Calculated properties

1. non-crystalline Si3N4 with 4.3 surface NH2 and 4.3 surface NH per square nanometer, reaction CH3O3S* + H2 → MeSO3H + H* at a full inhibitor layer of methanesulfonic acid (bound by MeSO3H + NH2* → CH3SO3* + NH3; 3.4 per nm²), surface cell area 1.16 nm², p = 10 Pa: transition-state theory on rev-vdW-DF2//r2SCAN+rVV10 (remark: r2SCAN+rVV10 missed its lab check on layers' densities and losses; its edge-sharing tetrahedra may be unusually reactive; one patch of a glass that a learned potential made; the loss may only thin the layer; the slab has a lower form) log10 of the site-normalised net rate (s⁻¹) at 150 °C, parallel reactions not considered -23.0, log10 of the site-normalised net rate (s⁻¹) at 250 °C, parallel reactions not considered -18.2, log10 of the site-normalised net rate (s⁻¹) at 350 °C, parallel reactions not considered -15.0, log10 of the site-normalised net rate (s⁻¹) at 450 °C, parallel reactions not considered -12.6
2. bare ruthenium(0001), reaction Ru(EtCp)(NC4H4) → C11H12NRu* + H* (by C-H scission; Ru(EtCp)(NC4H4) = (ethylcyclopentadienyl)(pyrrolyl)ruthenium) at a full inhibitor layer of bis(dimethylamino)dimethylsilane (bound by SiMe2(NMe2)2 → SiC6H17N2* + ½ H2; 1.9 per nm²), surface cell area 1.57 nm², p = 10 Pa: transition-state theory on optB88-vdW//r2SCAN+rVV10 (remark: not checked against measurements; an unconfirmed saddle; assumes that the H is carried off; with estimated vibrations) log10 of the site-normalised net rate (s⁻¹) at 150 °C, parallel reactions not considered -9.2, log10 of the site-normalised net rate (s⁻¹) at 250 °C, parallel reactions not considered -7.7, log10 of the site-normalised net rate (s⁻¹) at 350 °C, parallel reactions not considered -6.7
3. bare TiN(100), reaction MoCl5 → MoCl5* (between the inhibitors) at a full inhibitor layer of methanethiol (bound by MeSH → CH3S* + ½ H2; 6.2 per nm²), 1.78 nm² cell, gas at 10 Pa: transition-state theory on optB88-vdW//r2SCAN+rVV10 (remark: not checked against measurements; from a constrained structure, not a true saddle; its electronic state is in doubt; the adsorbed precursor is ionized, so this holds only at about one per cell; the product can fall back, so it assumes a further step that takes 1 s; the top may be a constrained point on the way into the layer; with estimated vibrations) log10 of the site-normalised net rate (s⁻¹) at 250 °C, parallel reactions not considered 3.9, log10 of the site-normalised net rate (s⁻¹) at 400 °C, parallel reactions not considered 0.0, log10 of the site-normalised net rate (s⁻¹) at 550 °C, parallel reactions not considered -2.7
4. methylated amorphous SiO2 with 2.8 Si-CH3/nm² and 1.4 OH/nm² (model of SiOCH), reaction Mo(CO)6 → Mo(CO)5* + CO, surface cell area 1.45 nm², p = 10 Pa: transition-state theory on ωB97M-V//r2SCAN+rVV10 (remark: r2SCAN+rVV10 missed its lab check on sticking probabilities; one patch of a glass that a learned potential made; the slab may have a lower form) log10 of the site-normalised net rate (s⁻¹) at 150 °C, parallel reactions not considered -7.7, log10 of the site-normalised net rate (s⁻¹) at 250 °C, parallel reactions not considered -6.1, log10 of the site-normalised net rate (s⁻¹) at 350 °C, parallel reactions not considered -5.0, log10 of the site-normalised net rate (s⁻¹) at 450 °C, parallel reactions not considered -4.2